{"compound": "ω-tungsten diboride", "method": "r2SCAN+rVV10", "DOS near EF (about ±0.4 eV) [states/eV per atom]": 0.258}
{"compound": "ordered Sn₀.₅Si₂Ge₁.₅C", "space_group": "Cm", "system": "Ge-site P (site 3 of 3), 1 in every 9 substituted", "method": "r2SCAN+D3(BJ)-ATM", "DOS near EF (about ±0.4 eV) [states/eV per atom]": 0.094}
{"compound": "Ni5Au7AgIn3", "space_group": "Amm2", "system": "As substituting for In (next to 10 Au and 2 Ni), 1 in 6", "method": "PBE", "DOS near EF (about ±0.4 eV) [states/eV per atom]": 0.655}
{"compound": "WSnS₂Se₂", "space_group": "P3m1", "system": "neutral S vacancy defect (next to 3 W), simulation box of 24 atoms", "method": "rev-vdW-DF2", "DOS near EF (about ±0.4 eV) [states/eV per atom]": 0.360}